Calculated properties

a mean-field microkinetic model on rev-vdW-DF2 (worse than guessing on published processes) run on thermal ALD cycle MoO2Cl2 / purge / CH3OH / purge for Mo on Mo(111), doses: 10 Pa for 2 s then 100 Pa for 10 s, with 5 s purges (remark: this model missed its lab check; no growth of Mo; that may be false, as this functional puts deposition too far uphill) finished: net Mo growth per cycle at 300 °C = 0.10 atoms/nm²
a mean-field microkinetic model on RPBE//rev-vdW-DF2 (worse than guessing on published processes) run on thermal ALD of MoSi2 on Si-terminated hexagonal MoSi2(10-11) from MoCl5, then SiHCl3, then H2, doses: 10 Pa for 2 s then 100 Pa for 10 s then 100 Pa for 10 s, with 5 s purges (remark: this model missed its lab check; some by-products' volatility is assumed; saturation is unsure, as dense layers rebuild the surface; etching; that may be false, as this functional puts deposition too far uphill; the amount may depend on the film's assumed reach) finished: net Mo growth per cycle at 400 °C = -5.0 atoms/nm², net Si growth per cycle at 400 °C = -10 atoms/nm²